Simulation summary

Crystal  Space group  System  Theory  Remark  Result
amorphous In-Ga-Zn oxide (In:Ga:Zn = 1:3:2)  -  Ga atom (neighbours O at 1.86, 1.88 and 2.01 Å; nearest metal Zn at 2.61 Å; 2.84 Å from the defect) with the most spin in its sphere at an O vacancy holding one H (charge 0; as H on metal; the missing O was bonded to 1 In and 2 Ga; nearest metals Ga at 1.7 Å, In at 2.2 Å, Ga at 2.8 Å, Ga at 2.8 Å and Ga at 3.3 Å)  HSE06 on r2SCAN geometries  a learned potential made the glass; this form is never the stable one in HSE06  integrated s spin density within the atom's PAW sphere 0.184 electrons; p-orbital spin population in the atom's PAW sphere 0.124 electrons; d component of the site-projected spin magnetisation (PAW sphere) 0.005 electrons
second activated complex formed as H3PO4 splits the indium–nitrogen bond of In(OH)2(H2O)-NHIn(OH)2(H2O) (a cluster mimicking InN) in aqueous solution  -  3 further explicit waters, etchant at 1 mol/L, a path on which the metal first binds the new group; at this point: In-N breaks and H transfer  B3LYP-D4/C-PCM  -  In-N bond distance (bond to the leaving group) 2.942 angstrom; modulus of the imaginary frequency ω_i 157 cm^-1
[Pt(C2H8N2)(H2O)2]²⁺ + C2H8N2 = [Pt(C2H8N2)2]²⁺ + 2 H2O (aqueous)  -  ligand, in any protonation state: ethylenediamine  ωB97M-V/C-PCM//B3LYP-D4 with no outer waters  the same calculation in ωB97M-V/SMD missed its lab check  log₁₀ K_bind (25 °C) 32.8
cadmium-doped AlP (F-43m) with a dopant concentration of 7.6×10²⁰ atoms/cm³ (3.12% of the aluminum replaced)  -  neutral dopants in a periodic supercell, undoped r2SCAN lattice parameters, without SOC  r2SCAN  not checked against measurements  energy shift upon doping of the lowest component of the split valence band maximum -0.354 eV; lowest-sublevel spectral weight of the split valence band edge E_v 21 %; shift caused by doping in the second lowest of the levels split from the top of the valence band 0.164 eV; spectral weight carried by the second-lowest component of the split valence band maximum 76 %
amorphous HfO2 and amorphous SiO2 between TiN(001) electrodes with 1.7 more O per nm²  -  N atom (bonded to 6 Ti at 2.07 to 2.12 Å; 3.0 Å from the defect's centre; 2.1 Å into the electrode from the electrode's outer plane against the amorphous HfO2) at an N vacancy (4.2 Å into the electrode from the electrode's outer plane against the amorphous HfO2) in a stack  PBEsol ΔSCF on r2SCAN geometries  atoms' shifts narrowly missed their lab check; one small model of the interface; the stack has a lower, rebuilt form  N 1s core-electron binding energy (CEBE) from the Fermi level, with one-line calibration to experiment 397.55 eV; N 1s CLS vs. the average BE in the defect-free electrode interior 0.15 eV; initial-state contribution to the N 1s core-level shift relative to the mean line position inside the electrode without the defect 0.08 eV; screening term of ΔBE(N 1s) vs. avg. BE inside the electrode without the defect 0.07 eV
amorphous In-Zn oxide (In:Zn = 1:5)  -  Zn atom (neighbours O at 1.94, 2.02, 2.03 and 2.15 Å; nearest metal Zn at 2.84 Å; 2.38 Å from the defect) at interstitial H (charge +1; as a hydroxyl; nearest metals Zn at 2.2 Å, Zn at 2.4 Å, Zn at 2.6 Å, Zn at 2.7 Å and In at 2.8 Å)  HSE06 ΔSCF on r2SCAN geometries  not checked against measurements; a learned potential made the glass; without the cell's charged background, about 0.2 eV higher per unit of positive charge  Zn 2p chemical shift in binding energy, referenced to the average of all Zn sites in the defect-free film 0.43 eV
interstitial H near the interface of amorphous Y2O3 on amorphous SiO2  -  3.8 Å into the amorphous Y2O3 from interface 1, bonded to 1 O at charge +2, bonded to 3 Y at charge -1  HSE06  one site in one model; a metastable level; includes a wider rearrangement of the stack; the H stays a proton, with its electrons on the stack's own atoms; not converged with the cell's size; this method missed its lab check  (+1/0) charge transition level above the VBM of amorphous Y2O3 4.07 eV; E_C − E_t (+1/0, a-Y2O3) 1.09 eV; (+1/0) charge transition level above the VBM of amorphous SiO2 5.63 eV; E_C − E_t (+1/0, a-SiO2) 1.84 eV
cubic yttrium(III) oxide  Ia-3  Al_Y–Al_Y center, charge -1, spin 1/2, on the Y site with 6 O at a mean 2.28 Å and the Y site with 6 O at a mean 2.28 Å, about C1 symmetry, nucleus: Y with 6 O at 2.23 to 2.39 Å, 3.76 Å from the atom with the most spin  HSE06  hardly checked against measurements for such a metal; the orbital term is left out, and may be large; the isotropic part lacks core polarization  ⁸⁹Y isotropic hyperfine coupling constant -41.6 MHz; ⁸⁹Y uniaxial hyperfine constant (A∥ − a_iso)/2 -4.12 MHz
clean m-HfO2(001)  -  surface Hf atom (bonded to 5 O, and to O of the adsorbate; 0.8 Å below the adsorbate-free surface's top heavy atom) beside intact adsorbed N2O, 0.95 nm⁻² coverage  PBEsol ΔSCF on r2SCAN+rVV10 geometries  its lab check passed, but had no case like this; the surface is metastable, as it has a lower form; less sure for a transition metal in a compound  Hf 4f7/2 relative binding energy (substrate line set to zero) 0.08 eV
Sc–O bond cleavage in ScCl2(H2O)-OSc(OH)2(H2O) (a cluster model of Sc2O3) by HCl in aqueous solution  -  3 additional explicit water molecules, 1 M pre-associated etchant, alternative to the lowest pathway found, incoming group binds to the metal first  r2SCAN-D4/SMD//B3LYP-D4  this method missed its lab check; the metal has fewer neighbors than in many solids, so may react far more easily than its film; the metal may hold too few waters; ωB97M-V's barriers on metals are below measured ones; forms with a further bridge, which can be much lower, were left out  ΔG‡(25 °C, largest rise from reactants or any earlier minimum) 51.5 kJ mol⁻¹
tetragonal germanium oxide  -  Os_Ge center, charge +1, spin 3/2, about D2h symmetry, nucleus: O with 3 Ge at 1.88 to 1.91 Å, 3.45 Å from the atom with the most spin, mean of 4 alike  HSE06  the ground state is unsure  p-orbital spin population in the atom's PAW sphere 0.009 electrons
amorphous In-Ga oxide (In:Ga = 1:5)  -  Ga atom (bonded to 4 O; 3.52 Å from the defect) at interstitial H (charge +1; as a hydroxyl; nearest metals Ga at 2.3 Å, Ga at 2.5 Å, In at 2.8 Å, Ga at 2.8 Å and In at 3.3 Å)  HSE06 on r2SCAN geometries  such values missed their lab check; a learned potential made the glass; includes a lasting rearrangement of the glass  C_Q(⁷¹Ga) 18.3 MHz
near-interface trivalent silicon (two Si back bonds, one O back bond), HfSiO4 on Si(001)  -  0.7 Å into the Si from interface 1, the upper (001) face of Si against HfSiO4, total charge -1, reaction: Si-H → H in one of that atom's back bonds  r2SCAN  one path at one site in one model; the end is hardly a minimum; a carrier stays in the bands, so the reacting atoms have another charge; only H's modes are counted, with one too many at the saddle; the same calculation in HSE06 missed its lab check  change in forward barrier height due to zero-point energy, for hydrogen -0.036 eV; change in forward barrier height due to zero-point energy, deuterated -0.025 eV; ΔZPE of the reverse barrier with hydrogen -0.008 eV; zero-point correction to the reverse barrier with deuterium -0.005 eV; ZPE correction to the reaction energy (H) -0.028 eV; ΔZPE of reaction for D -0.020 eV
Ge-Ge bond-breaking attack of HF2⁻(aq) on the GeH2(GeH3)-GeH3 cluster model of germanium  -  2 extra explicit H2O, [etchant] = 1 M, direct route, no adduct  ωB97M-V/C-PCM//B3LYP-D4  this method missed its lab check; a lower path may exist; ωB97M-V's barriers for Ge and SiGe are far above those from measured etch rates  ΔG‡(25 °C, largest rise from reactants or any earlier minimum) 152.9 kJ mol⁻¹; log10 of the pseudo-first-order Eyring rate constant per bond in s⁻¹ at 25 °C and 1 mol/L etchant -14.0
Cl/Si0.5Ge0.5(100)-(2×1) with two Cl per dimer, one on each atom  -  F atom (bonded to Si and Ge of the surface) of reacted XeF2 (split into Xe (with no bond to the surface), F (on Ge and Si) and F (on Si)), 0.82 nm⁻² coverage  PBEsol ΔSCF on r2SCAN+rVV10 geometries  its lab check passed, but had no case like this; one random arrangement of the alloy; other products may be lower  BE(F 1s) relative to E_vac of the surface prior to adsorption (single-line experimental calibration) 691.73 eV
N2O on bare h-La2O3(0001)  -  adsorbed as the whole molecule, 0.83 per square nanometre  HSE06-D3//r2SCAN+rVV10  -  electronic adsorption energy ΔE_ads, exothermic negative -0.34 eV
ordered GeSe0.25S0.75  P-1  Br_S center, ordered alloy, Wyckoff position 2i, coordinated by 3 Ge at a mean distance of 2.44 Å, growth conditions minimizing its formation energy, μ_Br = -1.08 eV and μ_S = -0.6 eV referenced to the elemental phases  r2SCAN+rVV10 with HSE06 band edges  not checked against measurements  charge-state +1 formation energy (E_F at the VB maximum) 0.27 eV; charge-state -1 formation energy (E_F at the VB maximum) 3.06 eV; defect formation energy at mid-gap 1.07 eV
beta-gallia  -  Ca_Ga–In_Ga center, charge +1, spin 1, on the Ga site with 6 O at a mean 2.00 Å and the Ga site with 6 O at a mean 2.00 Å, about C1 symmetry, nucleus: Ga with 6 O at 1.93 to 2.07 Å, 5.26 Å from the atom with the most spin  HSE06  the isotropic part lacks core polarization  ⁶⁹Ga isotropic hyperfine coupling -22.4 MHz; b(⁶⁹Ga) (axial hf term, A∥ = a + 2b) -0.31 MHz
Si2N2O  Cmc21  Ni on Si's site, charge -2, spin 1, about C1 symmetry, nucleus: N with 2 Si at 1.64 to 1.65 Å and 1 Ni at 1.93 Å, 1.93 Å from the atom with the most spin  r2SCAN on HSE06 geometries  the sign means little, as η is near 1  ¹⁴N nuclear quadrupole coupling constant 0.93 MHz
TS of the ligand exchange RhCl3(g) + SiH2I2(g) → RhCl2I(g) + SiH2ClI(g)  -  singlet pathway  ωB97X-D3(BJ)  -  modulus of the imaginary frequency ω‡ 62 cm^-1; r_Rh–I (extra reactant–reactant bond) 2.71 angstrom; Mayer bond order of the additional Rh–I bond between the two reactants 0.53; Hirshfeld charge of the first reactant fragment -0.39 e
the reaction CH3CCH* → CH2CCH* + H* on Co/Si-terminated CoSi2(110)  -  -  r2SCAN+rVV10//rev-vdW-DF2  the same calculation in rev-vdW-DF2 missed its lab check  activation barrier relative to the adsorbed reactant 1.26 eV; transition-state level on the energy profile, with the gas-phase reactant as zero -1.61 eV
gaseous hydroxytrimethylsilane (SiMe3(OH))  -  Si atom (bonded to O and 3 C), molecule in vacuo  all-electron r2SCAN ΔSCF on r2SCAN+rVV10 geometries  -  shift in Si 2p3/2 core ionisation energy relative to silicon attached to 4 H in SiH4 gas -0.75 eV
hexagonal ZnO (P63mc) in which Ge substitutes for 2.08% of the Zn (dopant concentration 8.8×10²⁰ cm⁻³)  -  periodic doping, neutral charge state, lattice vectors held at pristine r2SCAN values, 3m symmetry at the dopant, SOC off  r2SCAN  the same calculation in HSE06 missed its lab check  ΔE_BM (pristine host, rigid-band model, equal electron density) 1.648 eV; Drude effective mass of the dopant-free host with as many conduction electrons, modelled with rigid bands 0.523 m₀; unscreened plasma energy of the undoped host in the rigid-band approximation at the same electron concentration 2.16 eV
RhCl(CO)2* dissociation into RhCl(CO)* and CO* on Al-precovered Rh(211) (5.6 Al/nm²)  -  supercell area of 1.07 nm²  rev-vdW-DF2  -  d_TS(Rh-O), breaking bond 2.61 angstrom; TS imaginary mode frequency with a frozen slab (absolute value) 55 cm^-1; net Bader charge of the adsorbate at the transition state -1.64 e; ZPVE correction to the forward barrier height -0.01 eV